Computed values

beta-silicon nitride, (B_Si + V_N) complex, charge -1, spin 1/2, on the N site with 3 Si at a mean 1.73 Å, about Cs symmetry, nucleus: N with 3 Si at 1.70 to 1.83 Å, 1.83 Å from the atom with the most spin | HSE (remark: this charge is never the stable one) | isotropic hyperfine parameter A_iso of ¹⁴N: 57.7 MHz | b(¹⁴N) in A∥ = a + 2b: 3.25 MHz | ¹⁴N NQCC: -2.32 MHz | asymmetry parameter η: 0.05 | spin-up minus spin-down electron count in the atom's Voronoi cell: 0.088 electrons | atomic s spin population ρ_s (PAW sphere): 0.018 electrons